We ran r²SCAN on ZrIrPdGa (I-4m2) and found that its number of electrons in occupied 4d states per Zr atom is 3.0, its mean energy of the filled zirconium 4d states measured from the Fermi level is -3.30 eV, its number of electrons in occupied 5d states per Ir atom is 8.0, its mean energy of the filled iridium 5d states measured from the Fermi level is -3.14 eV, its number of electrons in occupied 4d states per Pd atom is 9.2 and its mean energy of the filled palladium 4d states measured from the Fermi level is -4.06 eV.

We ran r²SCAN+rVV10 on Ni2VSe4 (P-42m) and found that its number of electrons in occupied 3d states per Ni atom is 8.6, its mean energy of the filled nickel 3d states measured from the Fermi level is -2.20 eV, its number of electrons in occupied 3d states per V atom is 3.9, its mean energy of the filled vanadium 3d states measured from the Fermi level is -2.26 eV, its number of electrons in occupied 4p states per Se atom is 4.5 and its mean energy of the filled selenium 4p states measured from the Fermi level is -3.18 eV.

We ran r²SCAN on L12 ScGa3 and found that its number of electrons in occupied 3d states per Sc atom is 2.1, its mean energy of the filled scandium 3d states measured from the Fermi level is -2.31 eV, its number of electrons in occupied 4s states per Ga atom is 1.1, its mean energy of the filled gallium 4s states measured from the Fermi level is -6.48 eV, its number of electrons in occupied 4p states per Ga atom is 2.1 and its mean energy of the filled gallium 4p states measured from the Fermi level is -3.89 eV.

We ran r²SCAN+rVV10 on Rb2SiOS2 (C2/m) and found that its number of electrons in occupied 3p states per S atom is 5.0 and its normalized first moment of the occupied S 3p projected density of states about the VBM is -1.07 eV.